| Crystal | Symmetry | Case | Method | Result |
|---|---|---|---|---|
| monoclinic Na$_3$BP$_2$ | P2$_1$/c | - | r2SCAN | modulus of elasticity in shear 10 GPa; Young's modulus E 27 GPa |
| trigonal lithium hexafluorozirconate | - | - | rev-vdW-DF2 | net magnetic moment μ 0.00 Bohr magnetons per atom |
| wurtzite lithium chloride | - | - | HSE06 with spin-orbit coupling, on the junction's k-mesh | calculated SOC-included band gap of the junction's host crystal 7.32 eV |
| Ba2ZnGe2O7 | P-421m | - | AMSET without the carriers' screening of phonons (r2SCAN's bands fitted to HSE06's, with spin-orbit coupling) | n-type carrier mobility at 900 K computed with AMSET 6 cm²/(V s); AMSET-calculated power factor (PF) at 900 K, maximised over electron concentration 2.0 μW/(cm K²); Seebeck coefficient calculated with AMSET at 900 K and an electron concentration of 10¹⁹ cm⁻³ -315 μV K⁻¹; peak n-type ZT at 900 K with an assumed lattice thermal conductivity 0.15; electron mobility μ$_e$ at 900 K along the second-highest-mobility axis (AMSET) 7 cm²/(V s); Fröhlich scattering rate for electrons in the pristine material at 900 K 647.6 per ps |
| herzenbergite (tin monosulfide) | - | - | HSE06 with spin-orbit coupling where it matters, at 300 K | hole density-of-states effective mass (HSE06) 1.02 m_e; HSE06 electron DOS mass 0.42 m_e |
| orthorhombic Y$_3$Si$_5$ON$_9$ | Pbcm | - | r2SCAN | B$_0$ 185 GPa |
| orthorhombic Rb$_2$Zn$_3$S$_4$ | Ibam | - | DD-r2SCANH with spin-orbit coupling | minimum direct energy gap less the fundamental gap with the dielectric-dependent hybrid DD-r²SCANH 0.00 eV |
| hexagonal Bi$_2$Ge$_2$Te$_5$ | P$\bar{3}$m1 | gap: HSE06, wavelength: 193, thickness: 500 | an independent-particle absorption spectrum (r2SCAN+D4, shifted to HSE06's gap) | calculated blueshift of the optical absorption onset from the electronic band gap 0.09 eV; n at 193 nm 1.07; birefringence at 193 nm 0.359 |